| compound | symmetry | case | method | remark | result |
|---|---|---|---|---|---|
| TiNb<sub>2</sub>Ru<sub>3</sub> | P-3m1 | (10-10) face, 11.4 Å film | HSEsol | doubtful: it includes the strain energy of another functional's geometry | surface energy per unit area 2.61 J/m^2 |
| WMo3Se8 | Imm2 | neutral Mo interstitial, 24-atom cell, from the pure elements | rVV10 | doubtful: the cells may differ in a second way, such as a distortion that only some of them made, so their differences needn't come from the stated change | E<sub>f</sub> 3.32 eV |
| Mn5Rh | P-62m | (10-10) surface, 11.3 Å film | HISS | - | calculated bandgap energy 0.00 eV |
| Ag<sub>3</sub>ScBi<sub>2</sub> | C2/m | - | DFT-r2SCAN | doubtful: the average over energy may be far from the value at the Fermi level itself, and can even change the other way | D(E) averaged from about 0.4 eV below to about 0.4 eV above E<sub>F</sub> 0.278 states/eV per atom |
| ordered CdS<sub>0.8</sub>Se<sub>0.2</sub> | I-4 | - | DFT-HSE06 | - | length of lattice vector a 9.393 Å; cell parameter along the c axis 5.940 Å; D<sub>calc</sub> 4.875 g/cc; ⟨d<sub>NN</sub>⟩ 2.561 Å; mean separation ⟨d⟩ between cadmium and its 4 closest neighbors 2.573 Å |
| Sc<sub>6</sub>Ir<sub>5</sub>Pt | Cmmm | - | DFT-r2SCAN | - | length of lattice vector a 4.449 Å; lattice parameter b 13.35 Å; cell parameter along the c axis 6.761 Å; D<sub>calc</sub> 11.79 g/cc; ⟨d<sub>NN</sub>⟩ 2.778 Å; shortest nearest-neighbor distance 2.771 Å |
| HfPdAu2 | Pmmn | (001) surface, 20.0 Å film | PET-OMat-S (machine-learned potential) | - | surface energy per unit area 1.14 J/m^2 |
| VMn2Se3 | Pm | neutral Se vacancy (next to 2 Mn and 2 V), 24-atom cell, from the pure elements | r²SCAN+rVV10 | doubtful: it includes the strain energy of another functional's geometry | E<sub>f</sub> 3.31 eV |
| Hf<sub>4</sub>FePt | P4/mcc | (101) face, 6.3 Å film | DFT-r2SCAN | - | surface energy per unit area 2.02 J/m^2 |
| Hf<sub>2</sub>N<sub>2</sub>Se | P6<sub>3</sub>/mmc | germanium incorporated on the nitrogen sublattice, 1 in 16 | rSCAN | - | net magnetic moment of the simulation cell (spin only) 1 μB; largest single-site spin moment (m<sub>max</sub>) 0.211 μB |
| Ba<sub>8</sub>Ca | I4/mmm | (101) face, 11.2 Å film | r²SCAN+SOC | doubtful: it includes the strain energy of another functional's geometry | surface energy per unit area 0.39 J/m^2 |
| YCu<sub>7</sub>O<sub>12</sub> | Im-3 | - | HSE12 | doubtful: the cells may be in different spin or electronic states, so their differences needn't come from the stated change | D(E) averaged from about 0.4 eV below to about 0.4 eV above E<sub>F</sub> 0.206 states/eV per atom |
| Rb<sub>2</sub>TcCl<sub>2</sub>I<sub>4</sub> | C2/m | (110) face, 6.1 Å film | r²SCAN+SOC | - | workfunction 5.37 eV |
| DyCuSi | P63/mmc | (11-20) surface, 6.1 Å film | DFT-PBEsol | - | surface energy per unit area 1.73 J/m^2 |
| Mg<sub>4</sub>Pd<sub>5</sub>Bi<sub>4</sub> | R3m | - | DFT-PBEsol | - | D(E) averaged from about 0.4 eV below to about 0.4 eV above E<sub>F</sub> 0.353 states/eV per atom |
| In<sub>4</sub>BSb<sub>5</sub> | Cm | cadmium incorporated on the indium sublattice (site 1 of 2), 1 in 12 | DFT-PBEsol | - | D(E) averaged from about 0.4 eV below to about 0.4 eV above E<sub>F</sub> 0.193 states/eV per atom |
| Hf<sub>3</sub>Cu | P4/mmm | - | rVV10 | - | D(E) averaged from about 0.2 eV below to about 0.2 eV above E<sub>F</sub> 0.861 states/eV per atom; average electron speed at the Fermi level 2.658 10⁵ m/s |
| V<sub>2</sub>FeS<sub>4</sub> | C2/m | - | sX-LDA | - | calculated bandgap energy 0.00 eV |
| MgVGe | P4/nmm | neutral interstitial germanium, 24-atom cell | DFT-r2SCAN | - | D(E) averaged from about 0.4 eV below to about 0.4 eV above E<sub>F</sub> 0.316 states/eV per atom |
| MgPtPd<sub>2</sub> | P4/mmm | - | DFT-PBEsol | - | D(E) averaged from about 0.4 eV below to about 0.4 eV above E<sub>F</sub> 0.825 states/eV per atom |
| 1T-ZrTe2 | P-3m1 | - | optB86b-vdW | doubtful | D(E) averaged from about 0.4 eV below to about 0.4 eV above E<sub>F</sub> 0.317 states/eV per atom |
| Nb<sub>2</sub>Pt<sub>3</sub> | C2/m | silver incorporated on the platinum sublattice (next to 8 Nb and 4 Pt), 1 in 21 | DFT-HSE06 | - | substitutional energy 2.10 eV |
| HfPtNi<sub>4</sub> | F-43m | copper incorporated on the platinum sublattice, 1 in 4 | AM05 | doubtful: it includes the strain energy of another functional's geometry | substitutional energy 0.92 eV |
| cubic ReO3 | Pm-3m | Br substituting for O, 1 in 24 | DFT-HSE06 | - | D(E) averaged from about 0.4 eV below to about 0.4 eV above E<sub>F</sub> 0.211 states/eV per atom |